First-principles data

| crystal | symmetry | functional | computed least direct gap by G0W0 with spin-orbit coupling [eV] | computed excess of the least direct gap over the band gap by G0W0 with spin-orbit coupling [eV] |
|---|---|---|---|---|
| trigonal strontium zinc phosphide SrZn2P2 | P-3m1 | G0W0 from r²SCAN (with r²SCAN's spin-orbit coupling added) | 1.90 | 0.25 |
| Ca3Ta2O8 | I41/a | G0W0 from r²SCAN (with r²SCAN's spin-orbit coupling added) | 6.57 | 0.05 |
| Na2CuP | Cmcm | G0W0 from r²SCAN (with r²SCAN's spin-orbit coupling added) | 1.40 | 0.33 |
| monoclinic ordered Ga0.75Al0.25N | Pm | G0W0 from r²SCAN (with r²SCAN's spin-orbit coupling added) | 4.13 | 0.00 |
| CaRh2O4 | Pnma | G0W0 from r²SCAN (with r²SCAN's spin-orbit coupling added) | 2.31 | 0.02 |
| tetragonal Ga2GeN4Zn | I-42m | G0W0 from r²SCAN (with r²SCAN's spin-orbit coupling added) | 3.25 | 0.00 |
| orthorhombic bismuth indium tantalum oxide Bi2InTaO7 | Imma | G0W0 from r²SCAN (with r²SCAN's spin-orbit coupling added) | 3.07 | 0.00 |
| rhombohedral Bi6O12Te | R-3 | G0W0 from r²SCAN (with r²SCAN's spin-orbit coupling added) | 3.81 | 0.24 |
| hexagonal La2O2S | P-3m1 | G0W0 from r²SCAN (with r²SCAN's spin-orbit coupling added) | 5.39 | 0.75 |
| B1 PbTe | - | G0W0 from r²SCAN (with r²SCAN's spin-orbit coupling added) | 0.30 | 0.00 |
| monoclinic AlAsGa2Te3 | Cm | G0W0 from r²SCAN (with r²SCAN's spin-orbit coupling added) | 1.01 | 0.00 |
| β-Ga2O3 | C2/m | G0W0 from r²SCAN (with r²SCAN's spin-orbit coupling added) | 4.94 | 0.09 |
| GaSiTe | R-3m | G0W0 from r²SCAN (with r²SCAN's spin-orbit coupling added) | 1.84 | 0.45 |
| KHg2Cl5 | P21/m | G0W0 from r²SCAN (with r²SCAN's spin-orbit coupling added) | 5.02 | 0.49 |
| In2Se3 | P-3m1 | G0W0 from r²SCAN (with r²SCAN's spin-orbit coupling added) | 1.30 | 0.51 |
| Be2PN3 | Cmc21 | G0W0 from r²SCAN | 7.33 | 0.14 |